1. NbCo₂Al₅ in I4/mmm: PET-OMat-S (machine-learned potential) arithmetic mean of the Voigt and Reuss shear moduli 84.36 GPa, Young's modulus (Voigt–Reuss–Hill average) 209.7 GPa, elastic stiffness c11 234.6 GPa, elastic stiffness c12 76.90 GPa, elastic stiffness c13 101.8 GPa, elastic stiffness c33 193.9 GPa
2. Co₂Ni₂Cu₃ in Imm2: EAM (force field) arithmetic mean of the Voigt and Reuss shear moduli 69.53 GPa, Young's modulus (Voigt–Reuss–Hill average) 181.4 GPa, Poisson's ratio (Voigt–Reuss–Hill average) 0.304, longitudinal acoustic velocity (polycrystalline average) 5.266 km s⁻¹, speed of sound (shear waves, polycrystal) 2.792 km s⁻¹, Debye temperature (elastic) 413.7 K
3. V5Re6Si in Cmmm: MACE-MPA-0 (machine-learned potential) arithmetic mean of the Voigt and Reuss shear moduli 124.0 GPa, Young's modulus (Voigt–Reuss–Hill average) 330.5 GPa, Poisson's ratio (Voigt–Reuss–Hill average) 0.333, longitudinal acoustic velocity (polycrystalline average) 5.952 km s⁻¹, speed of sound (shear waves, polycrystal) 2.978 km s⁻¹, Debye temperature (elastic) 414.1 K
4. Ru3Pt in Imm2, on the lattice of Ru3Ni: SevenNet-0 (machine-learned potential) arithmetic mean of the Voigt and Reuss shear moduli 52.71 GPa, Young's modulus (Voigt–Reuss–Hill average) 152.0 GPa, Poisson's ratio (Voigt–Reuss–Hill average) 0.442, longitudinal acoustic velocity (polycrystalline average) 5.706 km s⁻¹, speed of sound (shear waves, polycrystal) 1.837 km s⁻¹, Debye temperature (elastic) 263.2 K
5. BaYAgTe₃ in Cmcm: PET-OMAD-S (machine-learned potential) arithmetic mean of the Voigt and Reuss shear moduli 17.35 GPa, Young's modulus (Voigt–Reuss–Hill average) 44.88 GPa, Poisson's ratio (Voigt–Reuss–Hill average) 0.293, longitudinal acoustic velocity (polycrystalline average) 3.050 km s⁻¹, speed of sound (shear waves, polycrystal) 1.649 km s⁻¹, Debye temperature (elastic) 174.2 K
6. Ga₆NP₄As in P3m1: GFN1-xTB (tight binding) arithmetic mean of the Voigt and Reuss shear moduli 35.29 GPa, Young's modulus (Voigt–Reuss–Hill average) 90.44 GPa, elastic stiffness c11 121.1 GPa, elastic stiffness c12 50.18 GPa, elastic stiffness c13 34.70 GPa, elastic stiffness c33 138.9 GPa
7. PtRh₃Al in Imm2: SevenNet-l3i5 (machine-learned potential) (remark: doubtful: it relaxed to a cell whose proportions differ from the given one's by over 8%) arithmetic mean of the Voigt and Reuss shear moduli 46.08 GPa, Young's modulus (Voigt–Reuss–Hill average) 129.1 GPa, Poisson's ratio (Voigt–Reuss–Hill average) 0.401, longitudinal acoustic velocity (polycrystalline average) 4.785 km s⁻¹, speed of sound (shear waves, polycrystal) 1.947 km s⁻¹, Debye temperature (elastic) 269.1 K
8. Zr₆N in P3̄1m: SevenNet-0 (machine-learned potential) arithmetic mean of the Voigt and Reuss shear moduli 14.26 GPa, Young's modulus (Voigt–Reuss–Hill average) 40.51 GPa, elastic stiffness c11 92.94 GPa, elastic stiffness c12 74.64 GPa, elastic stiffness c13 74.18 GPa, elastic stiffness c33 142.5 GPa
9. Y4CSn2 in I4/mmm: DFT-PBEsol arithmetic mean of the Voigt and Reuss shear moduli 43.01 GPa, Young's modulus (Voigt–Reuss–Hill average) 107.8 GPa, elastic stiffness c11 164.8 GPa, elastic stiffness c12 23.19 GPa, elastic stiffness c13 31.42 GPa, elastic stiffness c33 154.7 GPa
10. Zr₂Pd₂InP in I4̄2d: PET-OMAD-S (machine-learned potential) arithmetic mean of the Voigt and Reuss shear moduli 47.34 GPa, Young's modulus (Voigt–Reuss–Hill average) 126.8 GPa, elastic stiffness c11 183.6 GPa, elastic stiffness c12 102.5 GPa, elastic stiffness c13 108.3 GPa, elastic stiffness c33 181.3 GPa
11. CoPt₄Cu₃ in P3m1: PET-OMat-S (machine-learned potential) arithmetic mean of the Voigt and Reuss shear moduli 73.26 GPa, Young's modulus (Voigt–Reuss–Hill average) 195.1 GPa, elastic stiffness c11 332.8 GPa, elastic stiffness c12 145.6 GPa, elastic stiffness c13 120.8 GPa, elastic stiffness c33 301.3 GPa
12. CoNiV₂Sb₄ in P3̄m1: SevenNet-l3i5 (machine-learned potential) arithmetic mean of the Voigt and Reuss shear moduli 26.64 GPa, Young's modulus (Voigt–Reuss–Hill average) 73.33 GPa, elastic stiffness c11 103.1 GPa, elastic stiffness c12 84.57 GPa, elastic stiffness c13 97.77 GPa, elastic stiffness c33 169.2 GPa
13. MgYNO in Pca2₁, constrained to the MgLaNO lattice: SevenNet-0 (machine-learned potential) arithmetic mean of the Voigt and Reuss shear moduli 29.90 GPa, Young's modulus (Voigt–Reuss–Hill average) 74.93 GPa, Poisson's ratio (Voigt–Reuss–Hill average) 0.253, longitudinal acoustic velocity (polycrystalline average) 4.922 km s⁻¹, speed of sound (shear waves, polycrystal) 2.830 km s⁻¹, Debye temperature (elastic) 371.9 K
14. SrNbPO₂ in P4/mmm: MACE-MPA-0 (machine-learned potential) arithmetic mean of the Voigt and Reuss shear moduli 50.70 GPa, Young's modulus (Voigt–Reuss–Hill average) 132.9 GPa, elastic stiffness c11 221.1 GPa, elastic stiffness c12 119.6 GPa, elastic stiffness c13 45.71 GPa, elastic stiffness c33 201.1 GPa
15. Fe₄Co₈Al₃Si in Pm3̄m: PET-OMat-S (machine-learned potential) arithmetic mean of the Voigt and Reuss shear moduli 96.53 GPa, Young's modulus (Voigt–Reuss–Hill average) 250.1 GPa, elastic stiffness c11 277.5 GPa, elastic stiffness c12 166.6 GPa, elastic stiffness c44 139.9 GPa, Poisson's ratio (Voigt–Reuss–Hill average) 0.295
16. antiperovskite Y₃TlC in Pm3̄m: DFT-r2SCAN arithmetic mean of the Voigt and Reuss shear moduli 70.57 GPa, Young's modulus (Voigt–Reuss–Hill average) 165.1 GPa, elastic stiffness c11 184.8 GPa, elastic stiffness c12 32.56 GPa, elastic stiffness c44 67.09 GPa, Poisson's ratio (Voigt–Reuss–Hill average) 0.170
17. Mo₂Ag₂CuAl₃ in P4mm: PET-OMat-S (machine-learned potential) arithmetic mean of the Voigt and Reuss shear moduli 47.97 GPa, Young's modulus (Voigt–Reuss–Hill average) 128.5 GPa, elastic stiffness c11 174.7 GPa, elastic stiffness c12 143.7 GPa, elastic stiffness c13 96.81 GPa, elastic stiffness c33 179.3 GPa
18. Ac₂SeTeH₂ in P3̄m1: SevenNet-l3i5 (machine-learned potential) arithmetic mean of the Voigt and Reuss shear moduli 28.08 GPa, Young's modulus (Voigt–Reuss–Hill average) 71.14 GPa, elastic stiffness c11 84.82 GPa, elastic stiffness c12 32.78 GPa, elastic stiffness c13 29.61 GPa, elastic stiffness c33 105.4 GPa
19. C6H5IN2 in P-1: rVV10 arithmetic mean of the Voigt and Reuss shear moduli 3.87 GPa, Young's modulus (Voigt–Reuss–Hill average) 10.14 GPa, Poisson's ratio (Voigt–Reuss–Hill average) 0.311
20. In₄Al₃As₆Sb in R3m: PET-OMAD-S (machine-learned potential) arithmetic mean of the Voigt and Reuss shear moduli 26.69 GPa, Young's modulus (Voigt–Reuss–Hill average) 69.13 GPa, elastic stiffness c11 97.44 GPa, elastic stiffness c12 38.44 GPa, elastic stiffness c13 32.13 GPa, elastic stiffness c33 106.1 GPa
21. Al3NbO7 in Pnma: DFT-r2SCAN (remark: doubtful: the cell is unstable against strain in DFT) arithmetic mean of the Voigt and Reuss shear moduli 23.07 GPa, Young's modulus (Voigt–Reuss–Hill average) 61.18 GPa, Poisson's ratio (Voigt–Reuss–Hill average) 0.326, longitudinal acoustic velocity (polycrystalline average) 5.129 km s⁻¹, speed of sound (shear waves, polycrystal) 2.606 km s⁻¹, Debye temperature (elastic) 372.7 K
22. NbSi5C6 in P-4m2: PET-MAD-S 1.6 (machine-learned potential) arithmetic mean of the Voigt and Reuss shear moduli 116.3 GPa, Young's modulus (Voigt–Reuss–Hill average) 291.1 GPa, elastic stiffness c11 408.9 GPa, elastic stiffness c12 19.81 GPa, elastic stiffness c13 140.0 GPa, elastic stiffness c33 344.5 GPa
23. TiWRu2Si4 in P2/m: PET-OMat-S (machine-learned potential) arithmetic mean of the Voigt and Reuss shear moduli 99.23 GPa, Young's modulus (Voigt–Reuss–Hill average) 252.4 GPa, Poisson's ratio (Voigt–Reuss–Hill average) 0.272, longitudinal acoustic velocity (polycrystalline average) 6.317 km s⁻¹, speed of sound (shear waves, polycrystal) 3.536 km s⁻¹, Debye temperature (elastic) 482.9 K
24. Y₃InN in Pm3̄m, constrained to the Y₃TiN lattice: DFT-PBEsol arithmetic mean of the Voigt and Reuss shear moduli 70.64 GPa, Young's modulus (Voigt–Reuss–Hill average) 170.0 GPa, elastic stiffness c11 195.9 GPa, elastic stiffness c12 45.17 GPa, elastic stiffness c44 67.66 GPa, Poisson's ratio (Voigt–Reuss–Hill average) 0.203
25. ZrVSb in I4/mmm: PET-MAD-S 1.6 (machine-learned potential) arithmetic mean of the Voigt and Reuss shear moduli 32.12 GPa, Young's modulus (Voigt–Reuss–Hill average) 88.01 GPa, elastic stiffness c11 123.4 GPa, elastic stiffness c12 95.56 GPa, elastic stiffness c13 103.7 GPa, elastic stiffness c33 195.7 GPa
26. VCu in P4/mmm: PET-OMat-S (machine-learned potential) arithmetic mean of the Voigt and Reuss shear moduli 45.19 GPa, Young's modulus (Voigt–Reuss–Hill average) 123.9 GPa, elastic stiffness c11 232.9 GPa, elastic stiffness c12 119.8 GPa, elastic stiffness c13 129.7 GPa, elastic stiffness c33 214.9 GPa
27. Zr2CrMnCo2 in Cmcm: PET-OMat-S (machine-learned potential) arithmetic mean of the Voigt and Reuss shear moduli 58.91 GPa, Young's modulus (Voigt–Reuss–Hill average) 155.8 GPa, Poisson's ratio (Voigt–Reuss–Hill average) 0.322, longitudinal acoustic velocity (polycrystalline average) 5.333 km s⁻¹, speed of sound (shear waves, polycrystal) 2.732 km s⁻¹, Debye temperature (elastic) 375.6 K
28. Co₄Ni₅ in I4/mmm: SevenNet-0 (machine-learned potential) arithmetic mean of the Voigt and Reuss shear moduli 72.57 GPa, Young's modulus (Voigt–Reuss–Hill average) 194.0 GPa, elastic stiffness c11 313.1 GPa, elastic stiffness c12 107.2 GPa, elastic stiffness c13 171.3 GPa, elastic stiffness c33 256.6 GPa
29. Cs2CuAuC4 in P4/mmm: BEEF-vdW arithmetic mean of the Voigt and Reuss shear moduli 12.30 GPa, Young's modulus (Voigt–Reuss–Hill average) 31.89 GPa, elastic stiffness c11 21.91 GPa, elastic stiffness c12 11.38 GPa, elastic stiffness c13 0.59 GPa
30. Zr₄SnC₂Se in P6̄m2: SevenNet-l3i5 (machine-learned potential) arithmetic mean of the Voigt and Reuss shear moduli 64.20 GPa, Young's modulus (Voigt–Reuss–Hill average) 167.6 GPa, elastic stiffness c11 225.2 GPa, elastic stiffness c12 92.94 GPa, elastic stiffness c13 104.2 GPa, elastic stiffness c33 236.9 GPa
31. HgZnTe₂ in P6₃mc: PET-OMAD-S (machine-learned potential) arithmetic mean of the Voigt and Reuss shear moduli 14.93 GPa, Young's modulus (Voigt–Reuss–Hill average) 40.21 GPa, elastic stiffness c11 62.93 GPa, elastic stiffness c12 35.76 GPa, elastic stiffness c13 30.45 GPa, elastic stiffness c33 73.48 GPa
32. rutile (titania): MACE-MPA-0 (machine-learned potential) arithmetic mean of the Voigt and Reuss shear moduli 103.6 GPa, Young's modulus (Voigt–Reuss–Hill average) 264.8 GPa, energy relative to the Pbcn phase -5.78 meV/atom, Poisson's ratio (Voigt–Reuss–Hill average) 0.278; vs experimental value: shear modulus = 109.48 GPa (rutile, single crystal, 298 K, Hill average from single-crystal constants, Brillouin scattering), Young's modulus = 283 GPa (rutile, ceramic), Poisson's ratio = 0.28 (rutile)